Within rev-vdW-DF2, CHCNH2 adsorbed on Al/Cu-terminated η2-CuAl (001) (b < c < a axis convention) (remark: this method missed its lab check) is found to have a chemisorption or physisorption energy (negative if bound) of -2.63 eV and an energy of formation from CH4(g), NH3(g) and H2(g) of 2.47 eV. hexafluoroacetylacetone (enol) adsorbed on a free monolayer of WSe2 (molecular adsorption, coverage 0.66 nm⁻²) was studied in r2SCAN+rVV10 (remark: not checked against measurements), where its E_slab+ads − E_slab − E_ads,free equals -0.58 eV. SiH3N(CH3)2 adsorbed on Ru/Si-terminated CsCl-type RuSi(110) precovered with 3.1 PF3 per nm² (0.97 nm² cell) was studied in rev-vdW-DF2 (remark: this method missed its lab check on clean surfaces), where its chemisorption or physisorption energy (negative if bound) equals -1.55 eV. RhCl3 on the Si-terminated RhSi(011) surface (MnP type, axes b < a < c) with a precoverage of 8.2 I per nm² (supercell area of 1.58 nm²) was studied in RPBE//rev-vdW-DF2 (remark: the same calculation in rev-vdW-DF2 missed its lab check on clean surfaces; the layer rearranges into a higher form than its reference, and a lower one may exist), where its chemisorption or physisorption energy (negative if bound) equals -0.18 eV. Within optB88-vdW//rev-vdW-DF2, BH3 adsorbed on Ir(111) precovered with 7.8 Cl per nm² (1.03 nm² cell) (remark: the same calculation in rev-vdW-DF2 missed its lab check on clean surfaces; the layer rearranges into a higher form than its reference, and a lower one may exist; the search may have missed a lower arrangement of the layer) is found to have a chemisorption or physisorption energy (negative if bound) of -1.64 eV and an E_ads − E_ads(clean surface), positive if weaker of 0.85 eV. Within rev-vdW-DF2//r2SCAN+rVV10, OH adsorbed on Si(100)-(2×1), with one Br on each dimer atom (coverage 0.85 per nm², intact) (remark: not checked against measurements; a bond of the surface opens) is found to have an E_slab+ads − E_slab − E_ads,free of -2.65 eV. (CH3)3CNH2 on Ru(0001) with 1.9 chd nm⁻² preadsorbed (1.59 nm² cell, chd: 1,3-cyclohexadiene) was studied in optB88-vdW//rev-vdW-DF2 (remark: the same calculation in rev-vdW-DF2 missed its lab check on clean surfaces), where its chemisorption or physisorption energy (negative if bound) equals -1.25 eV. Within RPBE//rev-vdW-DF2, Ni(EtCp)2 adsorbed on Ni/Si-terminated NiSi(010) (axes b < a < c) (remark: the same calculation in rev-vdW-DF2 missed its lab check; may include a sideways shift of the top layer, which this method favours) is found to have a chemisorption or physisorption energy (negative if bound) of -0.72 eV and a formation energy, ΔE_form, using solid Ni, CH4 gas and H2 gas as references of 16.28 eV. Within rev-vdW-DF2, Rh(Me-amd)(CO)2 adsorbed on Rh(111) precovered with 15.9 Zn per nm² (1.57 nm² cell, Me-amd: N,N'-dimethylacetamidinate) (remark: this method missed its lab check on clean surfaces) is found to have a chemisorption or physisorption energy (negative if bound) of -1.31 eV. Within ωB97M-V//r2SCAN+rVV10, MeOH adsorbed on fluorinated monoclinic ZrO2(001), with 7.5 bridging F per nm² (molecular adsorption, coverage 0.93 nm⁻²) (remark: not checked against measurements) is found to have an E_slab+ads − E_slab − E_ads,free of -1.45 eV. Within rev-vdW-DF2, CH3_ad on the CoAl(110) facet terminated by both Al and Co and already bearing AlCl at a surface density of 4.4 nm⁻² (supercell area of 0.91 nm²) (remark: this method missed its lab check on clean surfaces) is found to have a chemisorption or physisorption energy (negative if bound) of -2.31 eV and an E_ads − E_ads(clean surface), positive if weaker of -0.01 eV. Si3H8 on Si-terminated C54 TiSi2(111) with a preadsorbed iodine density of 5.9 × 10¹⁴ atoms/cm² (supercell area of 1.36 nm²) was studied in optB88-vdW//rev-vdW-DF2 (remark: the same calculation in rev-vdW-DF2 missed its lab check on clean surfaces; it may split as it lands; the layer has a lower arrangement that the search missed), where its chemisorption or physisorption energy (negative if bound) equals -0.65 eV. Within rev-vdW-DF2, adsorbed Ti(CH3)Cl3 on Si/Ti-terminated Ti5Si3(0001) (remark: this method missed its lab check; the program warned about an electronic state; some starts fell apart, so it may be short-lived) is found to have a chemisorption or physisorption energy (negative if bound) of -2.87 eV and a formation energy (reference phases: Ti(s), CH4(g), HCl(g), H2(g)) of -5.80 eV. Al(CH3)2Cl* on Al/Ni-terminated NiAl(110) with 3.0 EtCp/nm² (supercell area of 1.64 nm²) was studied in RPBE//rev-vdW-DF2 (remark: the same calculation in rev-vdW-DF2 missed its lab check on clean surfaces; it may split as it lands), where its chemisorption or physisorption energy (negative if bound) equals 0.30 eV. Within r2SCAN+rVV10//rev-vdW-DF2, SiH2Cl2 adsorbed on Si-terminated CoSi2(111) precovered with 2.7 Me-amd per nm² (1.49 nm² cell, Me-amd: N,N'-dimethylacetamidinate) (remark: the same calculation in rev-vdW-DF2 missed its lab check on clean surfaces; the layer has a lower arrangement that the search missed) is found to have a chemisorption or physisorption energy (negative if bound) of -0.61 eV. Within r2SCAN+rVV10//rev-vdW-DF2, adsorbed SiH3N(CH3)2 on the Si-terminated (110) surface of Mo3Si at a preadsorbed Si coverage of 8.9 atoms nm⁻² (supercell area of 1.35 nm²) (remark: the same calculation in rev-vdW-DF2 missed its lab check on clean surfaces) is found to have a chemisorption or physisorption energy (negative if bound) of -1.15 eV.